PBE gives Zn₃PbSn₂As₂P₄ [I2₁2₁2₁] an energy of mixing from Zn3PbSn2P6 and Zn3PbSn2As6 in the P-4m2 structure of 2.628 meV/atom.